Computed values

Task: estimate the HSE06 result for LuNiO3 in Imma, No. 74.
Answer: calculated bandgap energy 0.00 eV

Q: What does r²SCAN give for MgAg2Ga5 in Pbam, No. 55?
A: The first-neighbor distance r(Ag–Ga) is 2.70 Å, the shortest Ga–Ga distance is 2.72 Å and the first-neighbor distance r(Mg–Ga) is 2.72 Å.

Task: estimate the r²SCAN result for Y4CuSe2S in P2/m, No. 10.
Answer: magnitude of CQ(S) 1.89 MHz and highest S NQR frequency 1.04 MHz

Q: What does r2SCAN+rVV10 give for C13H12F3NO2 in P21, No. 4?
A: The mh* along b is 11 m₀.

Q: What does r²SCAN give for ZrTiTaNb in F-43m, No. 216?
A: The ΔHf is 0.09 eV per atom.

Q: What does r²SCAN give for ZnTa2(P2O7)3 in P21/c, No. 14?
A: The average electron effective mass is 8.10 m₀.

Q: What does r²SCAN give for Cu6MnWSe8 in P-4m2, No. 115?
A: The first-neighbor distance r(W–Se) is 2.40 Å, the first-neighbor distance r(Cu–Se) is 2.41 Å and the first-neighbor distance r(Mn–Se) is 2.42 Å.

Q: What does r2SCAN+U+rVV10 shifted to the HSE06 gap give for Tl2VI4Br2 in C2/m?
A: The RI (long-wavelength limit) is 2.89, the high-frequency relative permittivity is 8.35, the optical constant n at 589 nm is 1.99, the long-wavelength birefringence is 0.417, the birefringence at 589 nm is 0.770 and the lowest photon energy with direct absorption coefficient α_dir ≥ 1 μm⁻¹ is 1.21 eV.

Q: What does r²SCAN give for ZrPdCuAl in P63mc, No. 186?
A: The C_abs/V of a small sphere in water (400–700 nm) is 11 μm²/μm³ and the C_abs/V of a small sphere in water (700–1350 nm) is 8.0 μm²/μm³.

Task: estimate the r²SCAN result for Zr2Ti5Co2Zn in P4/mbm.
Answer: ΔHf -0.18 eV per atom

Task: estimate the r²SCAN result for EuGaAl3 in I4mm, No. 107.
Answer: Bader volume averaged over Eu sites 20.7 Å3, Bader volume averaged over Ga sites 29.6 Å3 and Bader volume averaged over Al sites 17.2 Å3

Q: What does r²SCAN give for Hf3S4 in Cmmm, No. 65?
A: The spectral reflectance R(λ) at 450 nm is 35 %, the spectral reflectance R(λ) at 550 nm is 63 %, the spectral reflectance R(λ) at 633 nm is 71 % and the spectral reflectance R(λ) at 650 nm is 72 %.